DFT results

Q: What does HSE03 give for La$_2$AsBi (P4/mmm)?
A: The density of states within about 0.2 eV of the Fermi level is 0.068 states/eV per atom.

Q: What does DFT (PBEsol) give for CaPt$_2$AlSn (P4/nmm)?
A: The density of states within about 0.2 eV of the Fermi level is 0.554 states/eV per atom, the elastic constant C11 is 113.5 GPa, the elastic constant C12 is 85.76 GPa, the elastic constant C13 is 107.6 GPa, the elastic constant C33 is 168.0 GPa and the elastic constant C44 is 36.75 GPa.

Task: estimate the DFT (PBEsol) result for Nb3W2Mo2 (R-3m).
Answer: density of states within about 0.2 eV of the Fermi level 0.512 states/eV per atom

Task: estimate the DFT (r2SCAN) result for MgZrSc$_5$Sn (Amm2).
Answer: density of states within about 0.2 eV of the Fermi level 1.536 states/eV per atom

Q: What does optB88-vdW give for CdSnBi2 (Pmmn)?
A: The density of states within about 0.2 eV of the Fermi level is 0.485 states/eV per atom.

Q: What does BLYP give for Ga$_3$In$_2$ (R$\bar{3}$m)?
A: The density of states within about 0.2 eV of the Fermi level is 0.390 states/eV per atom.

Task: estimate the SCAN result for Hg$_2$Sn$_2$SeTe$_3$ (C2/m).
Answer: density of states within about 0.2 eV of the Fermi level 0.383 states/eV per atom

Task: estimate the PBEsol+D3(BJ) result for Ga$_2$B$_2$As$_3$Sb (P3m1) ((10$\bar{1}$0)-plane biaxial strain: +2%, cell clamped out of plane).
Answer: density of states within about 0.2 eV of the Fermi level 0.198 states/eV per atom

Task: estimate the N12 result for Ag5Zn3 (P2/m).
Answer: density of states within about 0.2 eV of the Fermi level 0.243 states/eV per atom

Q: What does mBEEF give for CdZrCu$_4$ (F$\bar{4}$3m)?
A: The density of states within about 0.2 eV of the Fermi level is 0.200 states/eV per atom.

Q: What does hybrid DFT (HSE06) give for Sr$_2$ZrTaO$_6$ (Fm$\bar{3}$m)?
A: The density of states within about 0.2 eV of the Fermi level is 0.175 states/eV per atom, the shear modulus (Hill average) is 84.68 GPa, the Young's modulus (Hill average) is 220.1 GPa, the elastic constant C11 is 372.1 GPa, the elastic constant C12 is 88.69 GPa and the elastic constant C44 is 59.19 GPa.

Q: What does HSEsol give for Sc$_2$C (P$\bar{3}$m1)?
A: The density of states within about 0.2 eV of the Fermi level is 0.543 states/eV per atom and the mean Fermi velocity is 2.715 10⁵ m/s.